Simulation summary

1. monoclinic TiPt<sub>2</sub>S<sub>2</sub>Se<sub>4</sub> [Cm], two-dimensional structure, 2 ML: GLLB-SC effective mass of electrons 1.00 m_e